Simulation summary

Crystal; Symmetry; Case; Functional; Remark; Result; expt.
ordered Sn0.5Ge0.5Si2N4; Pm; -; PBE; doubtful; m_h* (harmonic average over directions) 1.450 m_0; -
Ga3PAs2; Imm2; -; HSE06+D4; -; calculated min. direct gap 1.849 eV; -
ordered Ta0.5Nb0.5C; P-6; -; PET-OMat-S (machine-learned potential); -; frequency of the lowest Γ-point optical mode (negative values denote imaginary frequencies) 115.1 1/cm; -
Ge2SbGaS5; P3m1; -; rev-vdW-DF2; -; cell volume per atom 20.7 A^3/atom; -
ordered Sn0.5Ge0.5Si2P4; Pm; keeping the SnGeSi4As8 lattice; PBE; -; calculated band gap 0.00 eV; -
cadmium dichloride; Pnnm; keeping the CaCl2 lattice; PBEsol; -; static ε_r 16.6; -
In5GaAs6; Cm; applied [001]–[010] shear of +1.5%; PET-MAD-S 1.6 (machine-learned potential); -; "strain energy 0.478 meV atom⁻¹; shear stress τ 0.409 GPa"; -
ordered Cd0.5Zn0.5Te; P3m1; -; PBEsol; -; electron effective mass m* 0.06 m_0; -
AgCu2Sn; F-43m; -; PW91; -; "mean density of states in a window of roughly ±0.2 eV centred on E_F 0.228 states/eV per atom; Fermi velocity averaged over the Fermi surface 11.56 10⁵ m/s"; -
gallium monotelluride; -; two-dimensional (2D) nanosheet; PET-OMAD-S (machine-learned potential); -; frequency of the lowest Γ-point optical mode (negative values denote imaginary frequencies) 42.07 1/cm; -
HfSnS2Se2; -; two-dimensional (2D) nanosheet; rev-vdW-DF2; doubtful; work function φ 6.35 eV; -
NiCu3; Pm-3m; keeping the PtCu3 lattice; PBE; -; "Fermi velocity averaged over the Fermi surface 3.780 10⁵ m/s; largest single-site spin moment (m_max) 0.000 Bohr magnetons"; -
ZrSnS4; -; sheet; PBEsol; -; "average nearest-neighbor distance ⟨d_NN⟩ 2.547 angstrom; vertical distance between the top and bottom atoms 2.926 angstrom; unit cell dimension a 3.631 angstrom; lattice constant b 6.381 angstrom; mean bond length between the S site and its 3 nearest neighbours 2.569 angstrom"; -
ordered MnSe0.75Te0.25; -; two-dimensional (2D) nanosheet; PBEsol; doubtful; work function φ 4.18 eV; -
Mg15Eu6Cd8C; Fm-3m; -; PBE+U; -; unit cell dimension a 14.54 angstrom; -
zinc-blende cadmium(II) telluride; F-43m; biaxially strained by -3% in the (001) plane; PBEsol; -; "density 5.953 g/cm3; average nearest-neighbor distance ⟨d_NN⟩ 2.794 angstrom; shortest bond length from Cd to its first coordination sphere 2.794 angstrom; longest Cd–X distance (X = first-shell neighbor) 2.794 angstrom; out-of-plane strain normal to (001) 3.980 %"; unstrained CdTe (cubic, F-43m): density 5.86 g/cm³